Calculated properties

formula, symmetry, system, method, remark, result
Sn8GePb7, P-4, -1.6% biaxial strain in the (110) plane, r²SCAN, -, lattice parameter c 13.17 Å; density 7.002 g cm⁻³; mean nearest-neighbour (NN) spacing 2.830 Å; smallest first-neighbour distance of lead 2.759 Å; maximum distance from Pb to its first-shell neighbors 2.967 Å; ε_⊥ (normal to the (110) plane) 1.321 %
Ag3BiO6, Cmmm, -, BEEF-vdW, -, average volume per atom 14.3 Å3/atom
Mn2InGe, P4/mmm, -, r²SCAN, doubtful: it relaxed to a cell whose proportions differ from the given one's by over 8%, magnetization M 1.89 Bohr magnetons per atom
Ti3CrSi4, R-3m, -, PBEsol+DMFT, -, maximum dynamically screened moment of a d shell in the paramagnetic state 0.382 μ_B; highest instantaneous on-site magnetic moment of the d electrons 1.972 μ_B; mass enhancement m*/m 1.249